Crystal	Space group	Functional	Mean atomic volume [Å3/atom]
MoCr6Ba4O16	Fmm2	PBE+U	19.5